Calculated properties

[BEEF-vdW] Cu2HgSnTe4 in I-42m, #121, Mo-on-Hg substitution (Mo_Hg), 1/4 substitution (remark: doubtful: the moment doesn't fit the electron count, so bands are partly filled on this k-mesh): net spin moment of the cell = 1.377 μB, largest spin moment on one atom = 0.967 μB
[WC] Ba2LaRuO6 in P-1, #2, Sc-on-Ba substitution (Sc_Ba), 1/6 substitution (remark: not the ground state): net spin moment of the cell = 8 μB, largest spin moment on one atom = 1.753 μB
[PBE0] Ga3NAs2 in Pmm2, #25, neutral vacant N site (Va_N), cell size N_atoms = 24 (remark: doubtful): net spin moment of the cell = 0.000 μB, largest spin moment on one atom = 0.000 μB
[r2SCAN+D3(BJ)-ATM] Ga3AlN3P in Pm, #6, Zn-on-Ga substitution (Zn_Ga) (site 1 of 3), 1/12 substitution (remark: doubtful): net spin moment of the cell = 0.233 μB, largest spin moment on one atom = 0.034 μB
[r2SCAN+rVV10] calcium hexafluorotitanate in C2/m, #12, Lu-on-Ca substitution (Lu_Ca), 1/4 substitution: net spin moment of the cell = 1 μB, largest spin moment on one atom = 0.331 μB
[PBEsol] K6MnTe4 in P63mc, #186, Fe-on-Mn substitution (Fe_Mn), 1/4 substitution: net spin moment of the cell = 19 μB, largest spin moment on one atom = 4.271 μB
[r2SCAN] Pb2CoTeO6 in C2/m, Cr substituting for Co, 1 in 4 (remark: doubtful: the moment doesn't fit the electron count, so bands are partly filled on this k-mesh): net spin moment of the cell = 11.44 μB, largest spin moment on one atom = 2.609 μB
[r2SCAN+rVV10] V2WMoTe8 in P3m1, Ta substituting for Mo, 1 in 4 (remark: doubtful: the moment doesn't fit the electron count, so bands are partly filled on this k-mesh): net spin moment of the cell = 8.119 μB, largest spin moment on one atom = 1.254 μB